gas-phase dissociative ionization e⁻ + CuCp(NH3) → Cu(NH3) + Cp⁺ + 2 e⁻ | ωB97M-V//ωB97X-D3(BJ) (remark: not checked against measurements) | thermochemical threshold Eth(0 K) 11.59 eV
gas-phase dissociative electron attachment e⁻ + InMeEt → InEt + CH3⁻ | B2GP-PLYP-D3(BJ)//ωB97X-D3(BJ) (remark: not checked against measurements) | thermochemical threshold Eth(0 K) 1.10 eV
dissociative electron attachment to gas-phase RuI3 yielding I⁻ and RuI2 | PBE0-D3(BJ)//ωB97X-D3(BJ) (remark: not checked against measurements) | thermochemical threshold Eth(0 K) -1.29 eV
dissociative electron attachment to gas-phase SnH3I yielding H⁻ and SnH2I | r2SCAN-D4//ωB97X-D3(BJ) (remark: not checked against measurements) | thermochemical threshold Eth(0 K) 2.27 eV
the gas-phase ion-pair formation e⁻ + Ta(NtBu)(OH)2 → Ta(OH)2⁻ + NtBu⁺ (rearranged) + e⁻ | B2GP-PLYP-D3(BJ)//ωB97X-D3(BJ) (remark: not checked against measurements; spin-contaminated) | thermochemical threshold Eth(0 K) 11.63 eV
the gas-phase dissociative ionization e⁻ + Ta(SiMe3)Cl4 → TaCl4 + SiMe3⁺ + 2 e⁻ | PBE0-D3(BJ)//ωB97X-D3(BJ) (remark: not checked against measurements) | thermochemical threshold Eth(0 K) 8.30 eV
gas-phase dissociative ionization e⁻ + P(tBu) → P⁺ + tBu + 2 e⁻ | CCSD(T)//ωB97X-D3(BJ) (remark: not checked against measurements) | thermochemical threshold Eth(0 K) 12.86 eV
the gas-phase dissociative ionization e⁻ + tmeda → (CH3)2NCH2CH2N(CH2)CH3 + H⁺ + 2 e⁻, parent molecule: tetramethylethylenediamine | B2GP-PLYP-D3(BJ)//ωB97X-D3(BJ) (remark: this method's mean absolute error is over its lab check's limit) | thermochemical threshold Eth(0 K) 17.36 eV